First-principles data

When the reaction O-H* + O-InMe2* → (O)2InMe* + CH4 (later ligand exchange; following O-H* + InMe3 → O-InMe2* + CH4; the grafted In is bonded to one O and one OH of the surface) on hydroxylated wurtzite ZnO(0001), with 5.6 bridging OH per nm² (1.08 nm² cell) is calculated with r2SCAN+rVV10 (remark: may be largely strain; the polar slab has an unscreened field), the r(In-O), bond formed, in the product geometry is 2.08 angstrom.